When Si vacancy in WSi2 (I4/mmm) is calculated with PBEsol + dilute-defect thermodynamics with r2SCAN vibrations (remark: the same calculation in r2SCAN missed its lab check on diffusion in compounds; may not be converged with the cell's size), the log10 of the equilibrium defect site fraction (per lattice site) at 400 °C, on-stoichiometry is -14.4, the log10 of the equilibrium defect concentration per lattice site at 400 °C with 0.2 at.% excess Si is -20.5 and the log10 of the equilibrium defect concentration per lattice site at 400 °C with 0.2 at.% excess W is -4.6.